First-principles data

1. the gas-phase dissociative electron attachment e⁻ + CrO2H(NMe2) → CrO2H⁻ + NMe2: B2GP-PLYP-D3(BJ)//ωB97X-D3(BJ) (remark: not checked against measurements; the double hybrid and the other functionals disagree) thermodynamic threshold (T = 0 K) 1.82 eV
2. polar Pca2₁ phase of ZrO2 with 6.25 cat.% Nd and compensating vacancies on 1.56% of O sites, (111) film, 0% biaxial strain, Zr30Nd2O63 SQS cell, homogeneous polarization switching with polar and spacer layers interchanged: DFT-LDA (remark: not checked against measurements) polarization switching barrier 28.8 meV per formula unit, ΔE between final and initial polarization states, E_final − E_initial, with dopants kept on their original sites 22.3 meV per formula unit, spontaneous polarization Ps (half the switched charge along c) 48.5 μC/cm2